| Crystal | Space group | Theory | Result | observed |
|---|---|---|---|---|
| AlTa3C | Cmcm | r2SCAN | density 13.08 g/cm³; energy above competing phases 34 meV/atom; cohesive energy 7.53 eV/atom; states at Fermi level 0.34 per eV per atom | - |
| Bi4Ba3 | Fdd2 | r2SCAN+rVV10 | density 7.13 g/cm³; energy above competing phases 21 meV/atom; cohesive energy 3.38 eV/atom | - |
| melilite-type BeCa2Si2O7 | - | r2SCAN | density 3.12 g/cm³; energy above competing phases -11 meV/atom; cohesive energy 6.34 eV/atom | density = 3.113 g/cm³ (gugiaite) |
| Y2AgS | Cmcm | r2SCAN | density 5.72 g/cm³; energy above competing phases 4 meV/atom; cohesive energy 4.81 eV/atom; states at Fermi level 0.49 per eV per atom | - |
| AlMn4Sr7Sb4O24 | P1 | r2SCAN | density 5.70 g/cm³; energy above competing phases 70 meV/atom; cohesive energy 5.11 eV/atom; states at Fermi level 0.10 per eV per atom | - |
| WDySrKO6 | F-43m | r2SCAN+rVV10 | density 6.72 g/cm³; energy above competing phases 17 meV/atom | - |
| Nb6Mg3O11 | P-3m1 | r2SCAN | density 5.67 g/cm³; energy above competing phases -17 meV/atom; cohesive energy 6.42 eV/atom | - |
| Bi2YO4Cl | P4/mmm | r2SCAN | density 7.52 g/cm³; energy above competing phases -78 meV/atom; cohesive energy 4.90 eV/atom | - |
| Pd3Rb2S4 | Fddd | r2SCAN+rVV10 | density 4.74 g/cm³; energy above competing phases -48 meV/atom; cohesive energy 3.87 eV/atom | - |
| MnV6Ge | Pmna | r2SCAN | density 6.87 g/cm³; energy above competing phases 23 meV/atom; cohesive energy 4.62 eV/atom; states at Fermi level 0.85 per eV per atom | - |
| Zn8Pd3La3 | Immm | PBEsol | density 8.08 g/cm³; energy above competing phases 31 meV/atom; states at Fermi level 0.59 per eV per atom | - |
| Ru3Re | P63/mmc | r2SCAN | density 14.77 g/cm³; energy above competing phases -29 meV/atom; cohesive energy 6.70 eV/atom; states at Fermi level 0.64 per eV per atom | - |
| RhMg4Y | Pmma | r2SCAN+rVV10 | density 3.66 g/cm³; energy above competing phases 34 meV/atom; cohesive energy 3.19 eV/atom; states at Fermi level 0.59 per eV per atom | - |
| GaCdSbS | R3m | r2SCAN+rVV10 | density 5.21 g/cm³; energy above competing phases 14 meV/atom; cohesive energy 3.04 eV/atom | - |
| Th5SiSe5 | C2/m | r2SCAN | density 8.37 g/cm³; energy above competing phases 14 meV/atom; cohesive energy 5.96 eV/atom; states at Fermi level 0.57 per eV per atom | - |
| Fe2ScSi2 | Pbcm | r2SCAN | density 5.37 g/cm³; energy above competing phases -45 meV/atom; cohesive energy 5.11 eV/atom | - |
| InZn2AgTe4 | I-42m | r2SCAN | density 5.74 g/cm³; energy above competing phases 11 meV/atom; cohesive energy 2.62 eV/atom | - |
| AgCuHgSnS4 | I-4 | r2SCAN | density 5.60 g/cm³; energy above competing phases 3 meV/atom; cohesive energy 3.12 eV/atom | - |
| ThP2 | Pnma | r2SCAN | density 7.39 g/cm³; energy above competing phases 31 meV/atom; cohesive energy 5.48 eV/atom; states at Fermi level 0.11 per eV per atom | - |
| YLi3S3 | R-3 | r2SCAN+rVV10 | density 2.56 g/cm³; energy above competing phases 27 meV/atom; cohesive energy 4.47 eV/atom | - |
| Ru7Zr4Ge6 | Im-3m | r2SCAN | density 9.29 g/cm³; energy above competing phases -10 meV/atom; cohesive energy 5.98 eV/atom | - |
| Co3Mn4 | R-3 | r2SCAN | density 7.91 g/cm³; energy above competing phases 48 meV/atom; cohesive energy 4.01 eV/atom; states at Fermi level 0.56 per eV per atom | - |
| Al5Pt3Ba | Cmcm | r2SCAN | density 8.23 g/cm³; energy above competing phases 6 meV/atom; cohesive energy 5.09 eV/atom; states at Fermi level 0.37 per eV per atom | - |
| Ni2Co3Er | P6/mmm | r2SCAN | density 9.53 g/cm³; energy above competing phases 53 meV/atom; states at Fermi level 0.96 per eV per atom | - |